CaMg2Sb2 in P-3m1, (10-11) surface, 7.1 Å film | PBE+D3 (remark: doubtful: it includes the strain energy of another functional's geometry) | γ_surf 0.88 J/m^2
orthorhombic TiTa(010) in Cmmm, 13.7-Å-thick slab | RPBE (remark: doubtful: it includes the strain energy of another functional's geometry) | γ_surf 2.07 J/m^2
fluorite-type PtSn₂(111), 14.9-Å-thick slab | AM05 (remark: doubtful: it includes the strain energy of another functional's geometry) | γ_surf 0.59 J/m^2
Y2CSe in R-3m, (11-20) surface, 3.7 Å film | MACE-MPA-0 (machine-learned potential) | γ_surf 1.02 J/m^2
galena (lead monosulfide) in Fm3̄m, (001) face, 17.7-Å-thick slab | TPSS (remark: doubtful: it includes the strain energy of another functional's geometry) | γ_surf 0.17 J/m^2
InGa3AlP5 in R3m, (11-20) surface, 5.9 Å film | DFT-PBEsol | γ_surf 0.88 J/m^2
tetragonal PbSi₄Ge₅(100) in I4̄m2, 8.1-Å-thick slab | DFT-PBE (remark: doubtful: the cells may differ in a second way, such as a distortion that only some of them made, so their differences needn't come from the stated change) | γ_surf 0.75 J/m^2
orthorhombic RbAuO₂(100) in Cmcm, 9.4-Å-thick slab | DFT-PBE (remark: doubtful: it includes the strain energy of another functional's geometry) | γ_surf 0.20 J/m^2
monoclinic WMo₂(010) in C2/m, 6.6-Å-thick slab | vdW-DF2 (remark: doubtful: it includes the strain energy of another functional's geometry) | γ_surf 2.62 J/m^2
In3P2Sb in Imm2, (010) surface, 12.9 Å film | r2SCAN+D3(BJ) (remark: doubtful: it includes the strain energy of another functional's geometry) | γ_surf 0.83 J/m^2
tetragonal WMoN(100) in I4̄m2, 8.5-Å-thick slab | rSCAN (remark: doubtful: it includes the strain energy of another functional's geometry) | γ_surf 2.02 J/m^2
orthorhombic TiPtSi₂(100) in Pmn2₁, 3.5-Å-thick slab | SevenNet-l3i5 (machine-learned potential) | γ_surf 1.31 J/m^2